First-principles data

At the r2SCAN level, FeNi3S4 (iron nickel sulfide) [P-43m] (remark: doubtful) shows an elastic stiffness constant C44 of 19.76 GPa, a largest local magnetic moment (spin contribution) of 2.297 μB, a ν (Hill average) of 0.294, a polycrystalline longitudinal sound velocity of 4.554 km/s, a transverse acoustic velocity vT in polycrystalline form of 2.459 km/s and a Debye temperature from elastic constants of 317.5 K.
According to r2SCAN, B2 HfRu [Pm-3m] has an elastic stiffness constant C44 of 87.51 GPa, a ν (Hill average) of 0.280, a polycrystalline longitudinal sound velocity of 5.085 km/s, a transverse acoustic velocity vT in polycrystalline form of 2.812 km/s and a Debye temperature from elastic constants of 364.4 K.
According to SevenNet-0+D3(BJ) (machine-learned potential), Ag2MnSeO6 [R3] has an elastic stiffness constant C44 of 7.94 GPa and a ν (Hill average) of 0.395.
At the PET-OMAD-S (machine-learned potential) level, V6C3P [R3] shows an elastic stiffness constant C44 of 114.3 GPa, a ν (Hill average) of 0.327, a polycrystalline longitudinal sound velocity of 7.898 km/s, a transverse acoustic velocity vT in polycrystalline form of 4.006 km/s and a Debye temperature from elastic constants of 603.4 K.
At the SevenNet-l3i5 (machine-learned potential) level, intermetallic FeCo7 [P-6m2] shows an elastic stiffness constant C44 of 69.36 GPa, a ν (Hill average) of 0.234, a polycrystalline longitudinal sound velocity of 4.809 km/s, a transverse acoustic velocity vT in polycrystalline form of 2.832 km/s and a Debye temperature from elastic constants of 422.5 K.
According to PET-OMat-S (machine-learned potential), ordered Cs0.5K0.5ZnP [P-3m1] (constrained to the CsKZn2As2 lattice) has an elastic stiffness constant C44 of 12.52 GPa, a ν (Hill average) of 0.134, a polycrystalline longitudinal sound velocity of 3.711 km/s, a transverse acoustic velocity vT in polycrystalline form of 2.412 km/s and a Debye temperature from elastic constants of 254.4 K.
According to SevenNet-l3i5 (machine-learned potential), intermetallic Ir3PtCu2 [P4mm] has an elastic stiffness constant C44 of 85.81 GPa, a ν (Hill average) of 0.348, a polycrystalline longitudinal sound velocity of 3.803 km/s, a transverse acoustic velocity vT in polycrystalline form of 1.836 km/s and a Debye temperature from elastic constants of 254.5 K.
According to PET-OMat-S (machine-learned potential), intermetallic Co3AuSn6 [R-3m] has an elastic stiffness constant C44 of 40.36 GPa, a ν (Hill average) of 0.331, a polycrystalline longitudinal sound velocity of 3.925 km/s, a transverse acoustic velocity vT in polycrystalline form of 1.973 km/s and a Debye temperature from elastic constants of 243.1 K.